Simulation summary

low-density non-crystalline InGaZnO4 (mass density 4.75 g/cm³), O atom (neighbours Zn at 1.88 Å (which has 3 O), Zn at 1.92 Å (4 O), In at 2.08 Å (6 O); 2.48 Å from the defect) with the most spin in its sphere at interstitial H (charge 0; as H on metal; nearest metals Zn at 1.6 Å, In at 2.1 Å, Zn at 3.2 Å, In at 3.5 Å and Ga at 3.6 Å); r2SCAN (remark: a learned potential made the glass; the structure isn't a minimum in HSE06; this form is never the stable one in HSE06); isotropic ¹⁷O hyperfine coupling: -38.0 MHz; principal ¹⁷O hyperfine value (smallest in size): -6.0 MHz; principal ¹⁷O hyperfine value (middle in size): -7.0 MHz; principal ¹⁷O hyperfine value (largest in size): -100 MHz